{"compound": "VTaSi2As2", "space_group": "P4mm, #99", "method": "PBEsol", "remark": "doubtful", "ab-plane electron-phonon resistivity at 300 K [uOhm cm]": 48.89, "phonon-limited resistivity along the c axis at 300 K [uOhm cm]": 47.69, "EPC constant λ": 0.194, "electronic mean free path ℓ at 300 K [nm]": 9.329}
{"compound": "In2Rh3Ti", "space_group": "P4/mmm, #123", "method": "MACE-MPA-0 (machine-learned potential)", "incompressibility [GPa]": 134}
{"compound": "AgNb8", "space_group": "I4/mmm, #139", "method": "r2SCAN", "softest optical mode frequency at q = 0 (negative if unstable) [cm^-1]": 105.1}
{"compound": "YbNi2Si2", "space_group": "I4/mmm", "system": "+1.5% biaxial strain in the (100) plane, other dimensions held", "method": "HSE06", "calculated E_gap [eV]": 0.00}
{"compound": "TiPbSc2O6", "space_group": "R3, #146", "system": "+3.6% biaxial strain in the (0001) plane", "method": "PBEsol", "remark": "without LO-TO splitting", "highest optical phonon frequency at Γ [cm^-1]": 630}
{"compound": "SnIn2SrO6", "space_group": "R3, #146", "method": "r2SCAN", "E_form [eV atom⁻¹]": -2.09}
{"compound": "In5As4Sb", "space_group": "I-4m2", "system": "+0.8% uniaxial strain along [001]", "method": "HSE06", "calculated E_gap [eV]": 0.18}
{"compound": "CoRuNb2", "space_group": "P4/mmm, #123", "method": "PET-OMat-S (machine-learned potential)", "remark": "without LO-TO splitting", "highest optical phonon frequency at Γ [cm^-1]": 235}
{"compound": "ZnMgTe2", "space_group": "Pmc21, #26", "system": "+1.2% biaxial strain in the (100) plane", "method": "CHGNet 0.3.0 (machine-learned potential)", "mean atomic volume [Å^3/atom]": 32.1}
{"compound": "Ga4Sr", "space_group": "Fmmm, #69", "method": "HSE06", "calculated E_gap [eV]": 0.00}
{"compound": "LiBiCl6", "space_group": "P312", "method": "LDA", "remark": "doubtful: the gap is so narrow that the bands may be crossed or inverted", "calculated minimum direct band gap [eV]": 0.081}
{"compound": "In7P5Sb2", "space_group": "R3m, #160", "method": "PBEsol", "softest optical mode frequency at q = 0 (negative if unstable) [cm^-1]": 22.28}